First-principles data

amorphous Pb50Bi20Ba10Te20 oxide by r2SCAN+rVV10 (remark: a learned potential made the glass; this method failed its lab check; its conductivities tend to be low) → Allen-Feldman thermal conductivity at 300 K 0.303 W/(m K), thermal diffusivity at 300 K 0.173 mm²/s